Crystal  Space group  Theory  States at the Fermi level [per eV per atom]
Li3Ce3MnSe8  R-3m  r²SCAN  1.04
LaRh₂Sn  Pmmn  r²SCAN  0.50